Calculated properties

Formula, Case, Method, Remark, Result
Si(100)-(2×1):H with one H on each dimer atom, "etch step H(g) → H (on its neighbour Si), with the surface's Si-Si parted (the first reaction of H• near the Si-Si back bond of (*Si)2(*SiH)SiH), cell area 1.18 nm²", r2SCAN+rVV10, -, new Si–H bond length in the product 1.51 angstrom
"Si0.5Ge0.5(100)-(2×1), with one H on each dimer atom", "etch step (*Si)Ge(OH)3 + H2O(g) → *SiH + Ge(OH)4(g) (H2O breaking the last Ge-Si back bond; once the site has reacted with 2 H2O), at the Ge that starts bonded to O at 1.78, O at 1.79, O at 1.80 and Si at 2.39 Å, whose 2.39 Å bond breaks, 1.22 nm² cell", r2SCAN+rVV10, may include the relief of strain in an etched pit; one random arrangement of the alloy, new Si-H bond length in the product 1.49 angstrom